Simulation summary

HSE gives orthorhombic VW2GeSi5 (space group Fmm2, no. 42) a computed energy band gap of 0.00 eV.
HSE predicts that trigonal Na2ThP2 (space group P-3m1, no. 164) has a computed energy band gap of 1.97 eV.
optB88-vdW gives tetragonal TiRh3In2 (space group P4/mmm, no. 123) a computed energy band gap of 0.00 eV.
HSE gives the rhombohedral RhPt3(11-20) surface (space group R-3m, no. 166) (thickness t = 6.9 Å) a computed energy band gap of 0.00 eV.